Simulation summary

r²SCAN run on AlTi in P4/mmm, He at a vacancy trap on the Al sublattice, He with 5 Ti and 7 Al neighbors, one Ti having left its site to become an antisite on the Al sublattice (remark: not checked against measurements; run without spin, though r2SCAN would give the crystal moments) finished: vacancy trapping energy of interstitial helium neglecting zero-point energy (positive when trapping is favorable) = 2.16 eV, E_b of interstitial He to the vacancy (with ZPE, E_b > 0 for attraction) = 2.21 eV